| compound | space group | theory | atomic volume [Å³/atom] |
|---|---|---|---|
| YPd2Sn2 | P4/nmm | DFT-r2SCAN | 21.6 |